{"formula": "tetragonal Mg₂Rh₅AlB₂", "sg": "#127", "case": "gallium substitutional on boron, 1 out of 8", "xc": "DFT (PBEsol)", "substitution energy [eV]": 1.51}
{"formula": "layered hexagonal MgMoN₂", "case": "gallium substitutional on magnesium, 1 out of 8", "xc": "rev-vdW-DF2", "remark": "doubtful: it includes the strain energy of another functional's geometry", "substitution energy [eV]": 3.05}
{"formula": "tetragonal TiNbCN", "sg": "#109", "case": "antimony substitutional on niobium, 1 out of 8", "xc": "DFT (PBEsol)", "substitution energy [eV]": 6.24}
{"formula": "monoclinic Fe₃CoP₄", "sg": "#6", "case": "nickel substitutional on cobalt, 1 out of 4", "xc": "r2SCAN meta-GGA", "remark": "doubtful", "substitution energy [eV]": -0.17}
{"formula": "orthorhombic MoRu₅", "sg": "#38", "case": "tungsten substitutional on molybdenum, 1 out of 6", "xc": "DFT (PBEsol)", "substitution energy [eV]": 0.01}
{"formula": "rhombohedral K₂SrSnCl₆", "sg": "#146", "case": "sodium substitutional on potassium (site 2 of 2), 1 out of 6", "xc": "HSE06 hybrid DFT", "remark": "doubtful: it includes the strain energy of another functional's geometry", "substitution energy [eV]": 0.45}
{"formula": "L12 TiIr₃", "sg": "#221", "case": "scandium substitutional on titanium, 1 out of 8", "xc": "PET-MAD-S 1.6 (machine-learned potential)", "substitution energy [eV]": 0.35}
{"formula": "Ti4C2GeSn", "sg": "P-6m2", "case": "Zn substituting for Sn, 1 in 4", "xc": "BEEF-vdW", "substitution energy [eV]": -0.14}